{"compound": "CoFe2Pt4Ni5", "space_group": "Pmm2", "method": "MACE-MPA-0 (machine-learned potential)", "formation energy [eV/atom]": -0.14}
{"compound": "BaCaRe2H18", "space_group": "P-3m1", "system": "uniaxial strain ∥ [0001]: +3.6%, transverse dimensions constant", "method": "DFT (PBE)", "avg. NN distance rNN [Å]": 1.789, "shortest H nearest-neighbour distance [Å]": 1.675, "longest center-to-vertex distance in the H coordination polyhedron [Å]": 2.118}